Calculated properties

Cs2HgNp3S8 (R3m) by r2SCAN+rVV10 → states at Fermi level with spin-orbit coupling 0.18 per eV per atom
Al1 Mg2 Ni2 (No. 71) by DFT (r2SCAN) → quadrupole coupling size (Ni) 13.9 MHz, highest NQR line (Ni) 7.38 MHz, field gradient Vzz (Al) 4.63 ×10²¹ V/m², field gradient's asymmetry (Al) 0.61, quadrupole coupling size (Al) 16.4 MHz, highest NQR line (Al) 4.63 MHz
Al6 Co1 Sr1 (No. 123) by DFT (r2SCAN) (remark: metallic, and in good metals electrons carry most of the heat) → electronic thermal conductivity by Wiedemann Franz at 300 K 47 W/(m K), bulk over shear modulus 1.56, longitudinal sound speed 6.57 km/s, transverse sound speed 3.86 km/s, mean sound speed 4.28 km/s, Debye temperature 478 K, minimum lattice thermal conductivity 1.1 W/(m K)
S3 Se2 Sr6 Te1 (No. 12) by r2SCAN+rVV10 → distance to the next valence band 0.12 eV
Ca1 Sn6 Y1 (No. 123) by DFT (r2SCAN) → plasma frequency 6.27 eV, rms Fermi velocity 9.60 ×10⁵ m/s, resistivity times mean free path 12.8 ×10⁻¹⁶ Ω m², lowest plasma frequency 6.04 eV, highest plasma frequency 6.71 eV, resistivity times mean free path along best axis 11.3 ×10⁻¹⁶ Ω m²
Cs4 O17 Pu3 Si4 (No. 12) by DFT (r2SCAN) → net magnetic moment 0.36 μB per atom
Hf2 P4 Sc1 Y1 (No. 10) by DFT (r2SCAN) → interband ε2 (0.5 eV) 10, interband ε2 (0.75 eV) 8.0, interband ε2 (1 eV) 5.6, interband ε2 (1.25 eV) 5.2, interband ε2 (1.5 eV) 5.8, interband ε2 (2 eV) 7.0
Ni1 Pd4 Sn3 Sr2 (No. 115) by DFT (r2SCAN) → bulk modulus 81 GPa
C18H15Cl3PSb (No. 2) by r2SCAN+rVV10 → mean electron effective mass 4.50 electron masses
Cl1 F1 V1 (No. 12) by r2SCAN+U+rVV10 → electron mass (along b) 1.6 m_e, electron mass (at 19° from a) 3.9 m_e, electron mass (at 19° from the normal to the ab plane) 11 m_e
Cs1 Ga1 O3 Rb2 (No. 12) by DFT (r2SCAN) → distance to the next valence band 0.00 eV
MnFeSiO4 (Pnma) by r2SCAN+U → electrons per atom (filled shells, Mn 3d) 5.2, band centre from the valence band top (filled shells, Mn 3d) -2.45 eV, electrons per atom (filled shells, Fe 3d) 6.2, band centre from the valence band top (filled shells, Fe 3d) -3.45 eV, electrons per atom (filled shells, Si 3p) 0.9, band centre from the valence band top (filled shells, Si 3p) -5.99 eV